Simulation summary

crystal; symmetry; theory; enthalpy of formation [eV per atom]
TiCoBi; F-43m, cubic; r²SCAN; -0.3